Simulation summary

[r2SCAN+D4] Y4Rh3O4(OH)2Se2S2 in P-3m1: shear modulus = 41 GPa, Young modulus = 108 GPa
[r²SCAN] CePt8 in I4/mmm: shear modulus = 57 GPa, Young modulus = 157 GPa
[r²SCAN] ScNiAs in F-43m: shear modulus = 76 GPa, Young modulus = 189 GPa
[r²SCAN] Sn3GeMo4O16 in Pm: shear modulus = 14 GPa, Young modulus = 32 GPa
[r²SCAN] FeCo4Al3 in P4/mmm: shear modulus = 122 GPa, Young modulus = 299 GPa
[r²SCAN] Y2AlSi2 in Immm: shear modulus = 63 GPa, Young modulus = 154 GPa
[r²SCAN] Th2Ta in I4/mcm: shear modulus = 17 GPa, Young modulus = 48 GPa
[r2SCAN+rVV10] NaInZrTeSe6 in C2: shear modulus = 17 GPa, Young modulus = 42 GPa
[r2SCAN+rVV10] Ca5YWO5NF6 in P1: shear modulus = 48 GPa, Young modulus = 125 GPa
[r²SCAN] ScNiB4 in Cmmm: shear modulus = 156 GPa, Young modulus = 379 GPa
[r2SCAN+rVV10] defect chalcopyrite CdAl2Te4: shear modulus = 18 GPa, Young modulus = 46 GPa
[PBEsol] YNiIn2 in I4mm: shear modulus = 50 GPa, Young modulus = 128 GPa
[r2SCAN+rVV10] HgBe4Te5 in I-4m2: shear modulus = 32 GPa, Young modulus = 82 GPa
[r²SCAN] Er2ZnSi3 in Fmmm: shear modulus = 68 GPa, Young modulus = 168 GPa
[r2SCAN+U+rVV10] CoTeO3 in R-3: shear modulus = 26 GPa, Young modulus = 65 GPa
[r²SCAN] ZrTi3Ru4 in Im-3m: shear modulus = 109 GPa, Young modulus = 281 GPa
[r²SCAN] TaNbSb in P4/nmm: shear modulus = 53 GPa, Young modulus = 131 GPa
[r2SCAN+U] NaCa2Mn2V3O12 in I41/acd: shear modulus = 47 GPa, Young modulus = 123 GPa
[r²SCAN] Pa2GeO6 in P-1: shear modulus = 47 GPa, Young modulus = 122 GPa
[r²SCAN] WO3 in P1: shear modulus = 22 GPa, Young modulus = 56 GPa
[r²SCAN] stillwellite-type CaBPO5: shear modulus = 60 GPa, Young modulus = 151 GPa
[r²SCAN] MgAl3 in P63/mmc: shear modulus = 24 GPa, Young modulus = 64 GPa
[r²SCAN] Ta2O5 in Pnma: shear modulus = 49 GPa, Young modulus = 119 GPa [experimental value: Ta2O5 (phase not stated): shear modulus 58 GPa (effective C44 of textured sputtered film, surface acoustic waves), Young's modulus 144 GPa (film, dual ion beam sputtered, after annealing)]
[r²SCAN] NiCu12Ga3 in P63/mmc: shear modulus = 54 GPa, Young modulus = 144 GPa